Calculated properties

Formula & Symmetry & System & Method & Result \\
\hline
KLYF (KLiYF5) & No. 14 & (010) facet, outermost layer F, subsurface Li and, on the other side, outermost layer F, subsurface K, F, F and F & DFT-r2SCAN & mean surface energy 0.52 J/m²; filled surface states above valence top 0.63 eV; mean tensile surface stress averaged over directions 0.2 N/m \\
2H-WSe2 & P63/mmc & Ru on W's site & r²SCAN+rVV10 with HSE06 band edges & emission width at 300 K (electron capture at charge +1) 0.21 eV \\
ErBi2O4Cl & No. 123 & chromium replacing erbium & r²SCAN with HSE06 band edges & zero phonon line (electron capture at charge +1) 1.30 eV; relaxation energy (electron capture at charge +1) 1.32 eV; mean phonon energy (electron capture at charge +1) 44 meV; classical barrier to nonradiative capture (electron capture at charge +1) 0.00 eV \\
orthorhombic perovskite yttrium cobaltite & - & chlorine replacing oxygen, Wyckoff position 8d at (0.2, 0.55, 0.69) & r²SCAN with HSE06 band edges & zero phonon line (hole capture at charge 0) 2.48 eV; relaxation energy (hole capture at charge 0) 0.25 eV; mean phonon energy (hole capture at charge 0) 60 meV; lower bound on the Huang Rhys factor (hole capture at charge 0) 4.1; classical barrier to nonradiative capture (hole capture at charge 0) 5.02 eV; emission peak if radiative (hole capture at charge 0) 2.23 eV \\
K2Mg2AsP & No. 99 & missing arsenic atom & r²SCAN+rVV10 with HSE06 band edges & zero phonon line (electron capture at charge +2) 1.78 eV; relaxation energy (electron capture at charge +2) 0.37 eV; mean phonon energy (electron capture at charge +2) 30 meV; lower bound on the Huang Rhys factor (electron capture at charge +2) 12.1; classical barrier to nonradiative capture (electron capture at charge +2) 1.37 eV; emission peak if radiative (electron capture at charge +2) 1.42 eV \\
Ni3Si0.25Fe0.75 & Pm-3m & random alloy & DFT-r2SCAN & mean nearest neighbour distances (Ni–Si) 2.47 Å; mean nearest neighbour distances (Ni–Fe) 2.48 Å \\
Ba2Si5N8 & No. 31 & hydrogen interstitial, at the chemical potential limit most favorable to the defect & r²SCAN with HSE06 band edges & formation energy with Fermi level at valence band top (charge +1) -0.43 eV; formation energy with Fermi level at valence band top (charge 0) 3.04 eV; formation energy with Fermi level at valence band top (charge -1) 4.81 eV \\
Pd4S & P-421c & (001) surface, ending in S over 2 Pd and, on the other side, ending in 2 Pd over 2 Pd & DFT-r2SCAN & mean surface energy 1.28 J/m²; mean tensile surface stress averaged over directions 1.1 N/m \\